Calculated properties

r2SCAN gives He trapped at a vacancy of C in WC (tungsten carbide) (space group P$\bar{6}$m2, No. 187) (helium with 4 W and 1 C in its coordination shell) a shortest He-W distance of 1.88 Å, a shortest He-C distance of 2.16 Å and a distance of He from the nearest ideal C site (a vacated one) of 0.80 Å.
HSE06 ΔSCF on r2SCAN+rVV10 geometries predicts that a C atom (in C6H17HfN2O; bonded to 2 H, N and C; one of 2 alike) of the adsorbed product of the step O-Hf(NEtMe)3* + H2O → O-Hf(NEtMe)2(OH)* + HNEtMe (earlier: Hf(NEtMe)4 binds at O-H and loses NEtMe as HNEtMe) on a-Ta$_{2}$O$_{5}$ with OH coverage of 4.7 nm⁻² (at a coverage of 0.79/nm²) (remark: not checked against measurements; one small patch, and a learned potential made the glass; the surface is metastable, as it has a lower form; the product may have lower forms) has a core-level C 1s binding-energy shift (relative to C bonded to 2 H, N and C in gaseous Hf(NEtMe)4) of -0.81 eV.